compound	symmetry	theory	remark	result
IrScO$_4$	P2$_1$/c, #14	r²SCAN	-	maximum spin moment within an atomic sphere 0.68 μB; altermagnetic stabilisation energy, min E$_{other}$ − min E$_{AM}$ -79 meV per magnetic atom
La2MnPt4Si3	P-4m2	r²SCAN	-	maximum spin moment within an atomic sphere 3.85 μB
SrAl2Te2Se2	Cccm	r2SCAN+rVV10 shifted to the HSE06 gap	-	direct absorption onset at α = 1 μm⁻¹ 3.64 eV; theoretical energy difference ΔE (absorption onset minus band gap) 0.75 eV; direct absorption onset at α = 10 μm⁻¹ 3.87 eV; α at 589 nm (direct transitions only) 0.00 per μm; ideal PCE at 0.5 μm absorber thickness (direct transitions only) 0.6 %
Rh$_6$Sn$_3$B$_2$Bi$_2$	P$\bar{6}$2m, #189	r²SCAN	-	atomic volume 16.9 A^3/atom
C$_{12}$H$_{10}$FN$_3$O	P2$_1$, #4	r2SCAN+rVV10	-	b-axis electron effective mass 12 m₀; electron effective mass m$_e$* at 8° to [10$\bar{1}$] 18 m₀; electron effective mass m$_e$* at 15° to [101] 34 m₀
Au$_2$Mg	C2/m, #12	r²SCAN	-	reflectivity (450 nm) 72 %; reflectivity (550 nm) 76 %; reflectivity (633 nm) 75 %; reflectivity (650 nm) 76 %
SrLaFe2O6	R32	HSE06	-	theoretical single-spin-channel band gap 2.77 eV
Zr$_6$GaN$_4$	Cmcm, #63	r²SCAN	-	elastic stiffness constant C$_{11}$ 302 GPa; elastic stiffness constant C$_{12}$ 140 GPa; elastic stiffness constant C$_{13}$ 137 GPa; elastic stiffness constant C$_{22}$ 310 GPa; elastic stiffness constant C$_{23}$ 129 GPa; elastic stiffness constant C$_{33}$ 321 GPa
MnTa$_2$B$_2$	P4/mbm, #127	r²SCAN	metallic, and in good metals electrons carry most of the heat	Pugh ratio (K/G) 1.25; longitudinal sound velocity 6.38 km/s; shear sound velocity 3.97 km/s; average sound velocity 4.37 km/s; Debye characteristic temperature 582 K; minimum phonon thermal conductivity 1.6 W m-1 K-1
LaMoO4	I41/a	r2SCAN+U	elastically unstable	elastic stiffness constant C$_{11}$ 195 GPa; elastic stiffness constant C$_{12}$ 130 GPa; elastic stiffness constant C$_{13}$ 70.7 GPa; elastic stiffness constant C$_{33}$ 157 GPa; elastic stiffness constant C$_{44}$ 34.7 GPa; elastic stiffness constant C$_{66}$ 16.4 GPa
MnSiF$_6$	R$\bar{3}$, #148	HSE06	-	theoretical energy band gap 6.92 eV
C$_{14}$H$_{18}$N$_4$O$_2$S$_2$Si	C2, #5	r2SCAN+rVV10	-	b-axis electron effective mass 1.7 m₀; electron effective mass along a direction 4° from [001] 2.6 m₀; m$_e$* (4° from a*) 25 m₀
GaAu$_2$LaGe	P4/nmm, #129	r²SCAN	-	bulk modulus B$_0$ 103 GPa
RuCoSc$_4$	I422, #97	r²SCAN	-	rigidity modulus 22.9 GPa; Young's modulus E 63.3 GPa; ν 0.38; theoretical density 4.90 g/cm3; bulk modulus (K) 88.4 GPa; universal anisotropy factor A$_U$ 4.1
AgPt$_2$PdB	P4/mmm, #123	r²SCAN	-	Pd 4d partial density of states at the Fermi level per eV per Pd atom 0.14; Pt 5d partial density of states at the Fermi level per eV per Pt atom 0.079; Ag 4d partial density of states at the Fermi level per eV per Ag atom 0.014; B 2p partial density of states at the Fermi level per eV per B atom 0.069
Ce4Pu3O12	P-1	r2SCAN+U	-	Ce 5d partial density of states at the Fermi level per eV per Ce atom 0.043; Ce 4f partial density of states at the Fermi level per eV per Ce atom 3.57; Pu 6d partial density of states at the Fermi level per eV per Pu atom 0.038; Pu 5f partial density of states at the Fermi level per eV per Pu atom 2.51; O 2p partial density of states at the Fermi level per eV per O atom 0.047
HgY$_2$S$_4$	Fd$\bar{3}$m, #227	r2SCAN+rVV10	-	formation energy per atom -1.77 eV/atom
GaCrB$_2$O$_6$	R$\bar{3}$, #148	r2SCAN+U	-	Cr local moment 2.48 μB
NbTiEuNaO$_6$F	Imma, #74	r2SCAN shifted to the HSE06 gap	-	refractive index for 589 nm light polarised parallel to the a-axis 2.31; refractive index n$_b$ at 589 nm 2.19; index of refraction for c-polarized light (589 nm) 2.21
AuPtPdLa$_2$	P2$_1$/m, #11	r²SCAN	-	electric field gradient (EFG) V$_{zz}$ at palladium nuclei 5.71 ×10²¹ V/m²; (V$_{xx}$ − V$_{yy}$)/V$_{zz}$ at the Pd site 0.60; unsigned quadrupole coupling constant (QCC) of Pd 91.1 MHz; Pd NQR frequency ν$_{NQR}$ (highest line) 25.7 MHz
Ag$_3$Ca$_6$N	P2$_1$/c, #14	r²SCAN	-	ħω_p 1.70 eV; Fermi-surface rms average of v$_F$ 2.57 ×10⁵ m/s; interconnect figure of merit ρλ 47.4 ×10⁻¹⁶ Ω m²; plasma frequency along the direction where it is lowest 1.45 eV; plasma frequency along the direction where it is highest 1.91 eV; figure of merit ρλ along the optimal transport axis 41.6 ×10⁻¹⁶ Ω m²
CsC$_4$O$_3$N$_2$H$_4$I	P$\bar{1}$, #2	r²SCAN	-	elastic stiffness constant C$_{24}$ 1.0 GPa; elastic stiffness constant C$_{25}$ 0.2 GPa; elastic stiffness constant C$_{26}$ 3.1 GPa; elastic stiffness constant C$_{34}$ 1.1 GPa; elastic stiffness constant C$_{35}$ 0.7 GPa; elastic stiffness constant C$_{36}$ 1.6 GPa
Sr₂MnCrN₄	Pmmn	r²SCAN	-	Weiss temperature -510 K
Y₄CuBi	P2₁/m	r²SCAN	-	ħω_p 1.60 eV; Fermi-surface rms average of v$_F$ 2.17 ×10⁵ m/s; interconnect figure of merit ρλ 45.2 ×10⁻¹⁶ Ω m²; plasma frequency along the direction where it is lowest 1.56 eV; plasma frequency along the direction where it is highest 1.67 eV; figure of merit ρλ along the optimal transport axis 42.4 ×10⁻¹⁶ Ω m²